adsorbate-free Mo(110), adsorbed product of the step SiCl4 → SiCl3* + Cl*, surface coverage 0.89 nm⁻²
functional: r2SCAN on r2SCAN+rVV10 geometries
remark: the product may have lower forms
surface work function in the presence of the adsorbate: 4.66 eV

adsorbate-free Ir(111), intact adsorbed SiMe2(NMe2)2, surface coverage 0.98 nm⁻²
functional: r2SCAN on r2SCAN+rVV10 geometries
surface work function in the presence of the adsorbate: 3.30 eV

adsorbate-free Cu(111), adsorbed product of the step RuCp2 → Ru(C5H5)* + C5H5*, surface coverage 1.14 nm⁻²
functional: r2SCAN on r2SCAN+rVV10 geometries
remark: the product may have lower forms
surface work function in the presence of the adsorbate: 3.80 eV

bare Ru(0001), intact adsorbed Mo(NMe2)4, coverage 0.99 per nm²
functional: r2SCAN on r2SCAN+rVV10 geometries
surface work function in the presence of the adsorbate: 3.08 eV

pristine RuAl (110) facet, reacted GaCl3 (split into ClGa (on Ru) and 2 × Cl (on Al and Ru)), surface coverage 1.00 nm⁻²
functional: r2SCAN on r2SCAN+rVV10 geometries
remark: other products may be lower
surface work function in the presence of the adsorbate: 5.33 eV

adsorbate-free Rh(111), adsorbed product of the step N2H4 → NH2* + NH2* (N2H4 dissociates at its N-N bond), surface coverage 1.01 nm⁻²
functional: r2SCAN on r2SCAN+rVV10 geometries
remark: the product may have lower forms
surface work function in the presence of the adsorbate: 4.24 eV

TiSi2(001) (Strukturbericht C54, clean surface), reacted SF6 (split into F3S (on Si) and 3 × F (on Ti)), surface coverage 0.64 nm⁻²
functional: r2SCAN on r2SCAN+rVV10 geometries
remark: the thin slab distorts; the surface is metastable, as it has a lower form; other products may be lower
surface work function in the presence of the adsorbate: 5.07 eV

TiN(111), with a full layer of O in the places of the next N, and H on one O in three, reacted F2 (split into 2 × F (on Ti)), coverage 1.08 per nm²
functional: r2SCAN on r2SCAN+rVV10 geometries
remark: an idealized termination; other products may be lower
surface work function in the presence of the adsorbate: 4.54 eV

adsorbate-free W(110), reacted MeSO3H (split into CH3O2S (on W) and OH (on W)), surface coverage 0.88 nm⁻²
functional: r2SCAN on r2SCAN+rVV10 geometries
remark: other products may be lower
surface work function in the presence of the adsorbate: 4.13 eV

CoSi2(111) without adsorbates, its outer trilayer consisting of one Co plane between two Si planes, intact adsorbed SiMe3(OMe), surface coverage 0.91 nm⁻²
functional: r2SCAN on r2SCAN+rVV10 geometries
surface work function in the presence of the adsorbate: 3.84 eV